Simulation summary

r²SCAN run on PtSiP4(001) surface (space group P21/c, #14) finished: surface energy σ = 1.1 J/m^2
r²SCAN run on La5AuTe4(310) surface (space group I4/m, #87) finished: surface energy σ = 0.5 J/m^2